Calculated properties

DD-PBE0 on HSE06 geometries run on Hf1 O4 Zr1 in No. 7, pair made of La on the Hf site and Ti on the Hf site, polar orthorhombic phase, Hf and Zr in alternate (001) planes, charge 0, spin 1/2, about C1 symmetry, nucleus: O with 2 Hf at 2.05 to 2.13 Å and 1 Zr at 2.18 Å, 2.68 Å from the atom with the most spin (remark: a lower, rearranged state exists) finished: isotropic ¹⁷O hyperfine coupling a = -6.51 MHz, axial ¹⁷O hyperfine coupling b (A∥ = a + 2b) = -7.02 MHz, quadrupole coupling eQVzz/h of ¹⁷O = 0.99 MHz, net spin on the atom (in its Voronoi cell) = 0.040 electrons
r2SCAN on HSE06 geometries run on HfO2 in Pca21, Mg on Hf's site next to interstitial H, charge 0, spin 1/2, about C1 symmetry, nucleus: O with 1 Mg at 2.10 Å and 2 Hf at 2.24 to 2.27 Å, with the most spin (remark: this charge is never the stable one; the electron may be partly the host's own; in a test radical the isotropic part was over 25% off the all-electron value) finished: isotropic ¹⁷O hyperfine coupling a = -93.2 MHz, axial ¹⁷O hyperfine coupling b (A∥ = a + 2b) = -116 MHz
r2SCAN on HSE06 geometries run on beta-Ga2O3 in C2/m, Pt on Ga's site, charge 0, spin 1/2, on the Ga site with 6 O at a mean 2.00 Å, about C1 symmetry, nucleus: O with 2 Ga at 1.84 to 1.95 Å and 1 Pt at 2.02 Å, 2.02 Å from the atom with the most spin (remark: in a test radical the isotropic part was over 25% off the all-electron value) finished: isotropic ¹⁷O hyperfine coupling a = -12.7 MHz, axial ¹⁷O hyperfine coupling b (A∥ = a + 2b) = -2.90 MHz
HSE06 run on α-quartz GeO2 in No. 152, Y on the Ge site, charge +1, spin 1, about C1 symmetry, nucleus: O with 1 Ge at 1.70 Å and 1 Y at 2.01 Å, 3.03 Å from the atom with the most spin (remark: a lower, rearranged state exists; the ground state is unsure) finished: isotropic ¹⁷O hyperfine coupling a = -1.63 MHz, axial ¹⁷O hyperfine coupling b (A∥ = a + 2b) = -1.93 MHz, quadrupole coupling eQVzz/h of ¹⁷O = -5.29 MHz, field-gradient asymmetry η = 0.17, net spin on the atom (in its Voronoi cell) = 0.021 electrons, net s spin on the atom (in its PAW sphere) = 0.001 electrons
HSE06 run on alpha-quartz SiO2, pair made of Hf on the Si site and S on the O site, charge +3, spin 1/2, about C1 symmetry, nucleus: O with 2 Si at 1.62 to 1.63 Å, 2.78 Å from the atom with the most spin finished: isotropic ¹⁷O hyperfine coupling a = -18.4 MHz, axial ¹⁷O hyperfine coupling b (A∥ = a + 2b) = -5.77 MHz, quadrupole coupling eQVzz/h of ¹⁷O = -5.30 MHz, field-gradient asymmetry η = 0.27, net spin on the atom (in its Voronoi cell) = 0.038 electrons, net s spin on the atom (in its PAW sphere) = 0.002 electrons
PBEsol on HSE06 geometries run on monoclinic ZrO2 in P21/c, Pt on Zr's site, charge -3, spin 1/2, about C1 symmetry, nucleus: O with 2 Zr at 1.98 to 2.09 Å and 1 Pt at 2.02 Å, 2.02 Å from the atom with the most spin (remark: this charge is never the stable one) finished: isotropic ¹⁷O hyperfine coupling a = -21.2 MHz, axial ¹⁷O hyperfine coupling b (A∥ = a + 2b) = -3.18 MHz, quadrupole coupling eQVzz/h of ¹⁷O = -3.85 MHz, net spin on the atom (in its Voronoi cell) = 0.023 electrons
HSE06 run on MgO in Fm-3m, F on O's site next to N on O's site, charge +1, spin 1/2, about C2 symmetry, nucleus: O with 6 Mg at 2.08 to 2.15 Å, 2.92 Å from the atom with the most spin, mean of 2 alike finished: isotropic ¹⁷O hyperfine coupling a = -7.82 MHz, axial ¹⁷O hyperfine coupling b (A∥ = a + 2b) = -5.39 MHz, quadrupole coupling eQVzz/h of ¹⁷O = -0.38 MHz, field-gradient asymmetry η = 0.31, net spin on the atom (in its Voronoi cell) = 0.030 electrons, net s spin on the atom (in its PAW sphere) = 0.001 electrons
PBEsol on HSE06 geometries run on sapphire (Al2O3), pair made of C on the Al site and an Al monovacancy, charge 0, spin 1, about C1 symmetry, nucleus: O with 3 Al at 1.87 to 1.94 Å, 9.36 Å from the atom with the most spin (remark: the ground state is unsure) finished: isotropic ¹⁷O hyperfine coupling a = -12.3 MHz, axial ¹⁷O hyperfine coupling b (A∥ = a + 2b) = -41.7 MHz, quadrupole coupling eQVzz/h of ¹⁷O = -7.72 MHz, net spin on the atom (in its Voronoi cell) = 0.544 electrons